{"formula": "bare monoclinic HfO2(001)", "case": "O atom (bonded to H and C, and to Hf of the surface; donating an H bond to O) of intact adsorbed acetic acid, coverage 0.95 per nm²", "xc": "PBEsol ΔSCF on r²SCAN+rVV10 geometries", "remark": "not checked against measurements; the surface is metastable, as it has a lower form; at best metastable, as a reacted form is lower; a bond of the surface opens", "change in oxygen 1s binding energy from that of oxygen bonded to hydrogen and carbon in AcOH vapor [eV]": -1.43}
{"formula": "amorphous oxide with a metal composition of In:Ga:Zn = 1:1:4", "case": "O atom (neighbours Ga at 1.81 Å (which has 4 O), Zn at 1.94 Å (4 O), Ga at 1.98 Å (4 O); 2.94 Å from the defect) at an O vacancy (charge 0; the missing O was bonded to 1 In, 1 Ga and 2 Zn; nearest metals Ga at 1.6 Å, Zn at 1.7 Å, In at 2.4 Å, Zn at 2.6 Å and Zn at 3.3 Å)", "xc": "HSE06 ΔSCF on r²SCAN geometries", "remark": "not checked against measurements; a learned potential made the glass", "oxygen 1s core-level binding energy minus its mean value in the film without defects [eV]": -0.33}
{"formula": "bare Si(100) p(2×2) surface with tilted dimers", "case": "O atom (bonded to 2 H, and to Si of the surface) of intact adsorbed H2O, surface concentration Γ = 0.85 nm⁻²", "xc": "PBEsol ΔSCF on r²SCAN+rVV10 geometries", "remark": "not checked against measurements", "O 1s core-level shift with respect to O bound to 2 H atoms in gaseous H2O [eV]": -0.11}
{"formula": "amorphous In-Zn oxide (In:Zn = 1:1)", "case": "O atom (neighbours Zn at 1.89 Å (which has 4 O), Zn at 1.98 Å (4 O), In at 2.04 Å (6 O), In at 2.15 Å (6 O)), defect-free, quenched sample 4", "xc": "HSE06 ΔSCF on r²SCAN geometries", "remark": "not checked against measurements; a learned potential made the glass", "oxygen 1s core-level binding energy minus its mean value in the film without defects [eV]": 0.46}